Within r²SCAN ΔSCF on r²SCAN+rVV10 geometries, a C atom (in C2H5; bonded to 2 H and C, and to Si of the surface) of reacted GaEt3 (split into C4H10Ga (on O) and C2H5 (on Si)) on amorphous SiO2 after drying, with 1.4 free OH/nm² and exposed, strained Si centers (coverage 0.69 per nm²) (remark: not checked against measurements; one small patch, and a learned potential made the glass; the surface is metastable, as it has a lower form; other products may be lower) is found to have a core-level C 1s binding-energy shift (relative to C bonded to 2 H, C and Ga in gaseous GaEt3) of 0.84 eV, an initial-state part of the C 1s shift (relative to C bonded to 2 H, C and Ga in gaseous GaEt3) of 1.14 eV and a final-state (screening) part of the C 1s shift (relative to C bonded to 2 H, C and Ga in gaseous GaEt3) of -0.30 eV.
Within r²SCAN ΔSCF on r²SCAN+rVV10 geometries, a C atom (bonded to 3 H and N; one of 8 alike) of intact adsorbed Hf(NMe2)4 on bare non-crystalline InGaZnO4 (coverage 0.86 per nm²) (remark: not checked against measurements; one small patch, and a learned potential made the glass; partly dissociated, with a bond stretched by over 18%) is found to have a C 1s CLS vs. the C site with one N and 3 H as bonded neighbours in gas-phase TDMAHf of 0.52 eV, an initial-state contribution to ΔCEBE(C 1s) w.r.t. C bonded to 3 H and N in an isolated Hf(NMe2)4 molecule of 1.42 eV and a final-state (FS) term of the C 1s CLS vs. C coordinated by 3 H and N in a free TDMAH molecule of -0.90 eV.
A C atom (bonded to 2 O and C) of intact adsorbed EtCOOH on pristine Ru(0001) (coverage 0.99 per nm²) was studied in r²SCAN ΔSCF on r²SCAN+rVV10 geometries (remark: not checked against measurements), where its C 1s core-electron binding energy shift (ΔCEBE) from C bonded to 2 O and C in an isolated EtCOOH molecule, with the adsorbate-free slab's work function added equals -2.38 eV, its initial-state part of the C 1s shift (relative to C bonded to 2 O and C in gaseous EtCOOH, after adding the adsorbate-free surface's work function) equals 1.65 eV and its final-state (screening) part of the C 1s shift (relative to C bonded to 2 O and C in gaseous EtCOOH, after adding the adsorbate-free surface's work function) equals -4.03 eV.
Within PBEsol ΔSCF on r²SCAN+rVV10 geometries, a C atom (in C4H9S; bonded to 2 H, C and S) of reacted BuSH (split into C4H9S (on Ru) and H (on Ru)) on clean RuAl(110) (coverage 1.00 per nm²) (remark: not checked against measurements; other products may be lower) is found to have a core-level C 1s binding-energy shift (relative to C bonded to 2 H, C and S in gaseous BuSH, after adding the adsorbate-free surface's work function) of -2.01 eV.
A C atom (bonded to 3 H and C) of intact adsorbed BuNH2 on HfO2(-111) (monoclinic, hydroxylated, 2.3 terminal OH nm⁻² + 2.3 bridging OH nm⁻²) (coverage 0.76 per nm²) was studied in r²SCAN ΔSCF on r²SCAN+rVV10 geometries (remark: not checked against measurements), where its core-level C 1s binding-energy shift (relative to C bonded to 3 H and C in gaseous BuNH2) equals -0.42 eV, its initial-state part of the C 1s shift (relative to C bonded to 3 H and C in gaseous BuNH2) equals 0.58 eV and its final-state (screening) part of the C 1s shift (relative to C bonded to 3 H and C in gaseous BuNH2) equals -1.00 eV.
A C atom (bonded to 2 H, C and Al; one of 3 alike) of intact adsorbed AlEt3 on hydroxylated α-Al2O3(0001), with 15.3 bridging OH per nm² (coverage 0.73 per nm²) was studied in r²SCAN ΔSCF on r²SCAN+rVV10 geometries (remark: not checked against measurements), where its ΔEB(C 1s) with C bonded to 2 H, C and Al in gas-phase AlEt3 as zero equals -1.82 eV, its initial-state part of the C 1s shift (relative to C bonded to 2 H, C and Al in gaseous AlEt3) equals -0.94 eV and its final-state (screening) part of the C 1s shift (relative to C bonded to 2 H, C and Al in gaseous AlEt3) equals -0.88 eV.
Within PBEsol ΔSCF on r²SCAN+rVV10 geometries, a C atom (in C4H9O; bonded to 2 H, O and C) of reacted butanal (turned into C4H9O (with H from the slab, on Si)) on H-terminated Si(100)-(2×1) (one H per dimer atom) (coverage 0.85 per nm²) (remark: not checked against measurements; other products may be lower) is found to have a core-level C 1s binding-energy shift (relative to C bonded to H, O and C in gaseous butanal) of -2.93 eV.
Within PBEsol ΔSCF on r²SCAN+rVV10 geometries, a C atom (in C2H5S; bonded to 2 H, C and S) of reacted EtSH (split into C2H5S (on Al) and H (on N)) on clean AlN(10-10) (coverage 1.08 per nm²) (remark: not checked against measurements; other products may be lower) is found to have a core-level C 1s binding-energy shift (relative to C bonded to 2 H, C and S in gaseous EtSH) of -1.72 eV.